INT2 for Ga–P cleavage by H3PO4 in the GaP cluster model Ga(OH)2(H2O)-PH2 in aqueous solution, 4 further explicit waters, etchant at 1 mol/L, a path on which the metal first binds the new group; at this point: with the bond whole and a new group other than water on the metal; ωB97M-V/SMD//B3LYP-D4; Wiberg bond index of the Ga–P bond to the leaving group: 0.69; IAO partial charge of the central Ga: 1.16 e; intrinsic atomic orbital (IAO) charge of the departing phosphorus: 0.33 e